Computed values

MnP-type PdGe (Pnma), (001) surface, 9.3 Å film
functional: optB88-vdW
average DOS within approximately ±0.2 eV of the Fermi level: 0.492 states/eV per atom